Simulation summary

optB88-vdW//rev-vdW-DF2 run on adsorbed atomic H on Co/Si-terminated, (100)-oriented CoSi predosed with Si to a coverage of 13.7 × 10¹⁴ adatoms/cm², lateral cell area: 1.17 nm² (remark: the same calculation in rev-vdW-DF2 missed its lab check on clean surfaces) finished: formation energy (against H2(g)) = -0.52 eV, change in adsorption energy from the clean surface (positive if weaker) = -0.33 eV
r2SCAN run on amorphous InGaZnO_x (In/Ga/Zn molar ratio 2/2/1), O atom (bonded to 2 Ga and 1 Zn; 3.62 Å from the defect) at interstitial H (charge -1; as H on metal; nearest metals In at 1.7 Å, Ga at 2.5 Å, Ga at 2.6 Å, Ga at 3.3 Å and Ga at 3.3 Å) (remark: not checked against measurements; a learned potential made the glass; the structure isn't a minimum in HSE06; usually not the lowest form at this charge; without the cell's charged background, about 0.2 eV higher per unit of positive charge; with the core hole its sign may differ) finished: initial-state O 1s binding-energy shift (relative to its element's mean in the defect-free film) = 0.47 eV, initial-state O 1s binding-energy shift (relative to the same atom without the defect) = 0.01 eV